According to r²SCAN+rVV10, SrHg2P2 (space group P-3m1) has a V/N of 23.8 A^3/atom.